Q: What does DFT (r2SCAN) give for Cd5 Hg1 S3 Te3 [#156]?
A: The V/N is 30.3 Å³/atom.